Crystal & Space group & Case & Theory & Remark & Isotropic hyperfine constant a of yttrium-89 [MHz] & Axial component b of the ⁸⁹Y hyperfine tensor (where A∥ = a + 2b) [MHz] \\
\hline
cubic Y2O3 & Ia-3 & vacancy of O, charge -1, spin 1/2, about C1 symmetry, nucleus: Y with 5 O at 2.25 to 2.37 Å, with the most spin & PBEsol on HSE06 geometries & hardly checked against measurements for such a metal; the orbital term is left out, and may be large; the isotropic part lacks core polarization & -15.5 & -3.66 \\
α-aluminium oxide & #167 & Y_Al, charge +1, spin 1/2, about C1 symmetry, nucleus: Y with 8 O at 2.06 to 3.07 Å, part of the defect, 4.19 Å from the atom with the most spin & hybrid DFT (HSE06) & the isotropic part lacks core polarization & -8.29 & -2.99 \\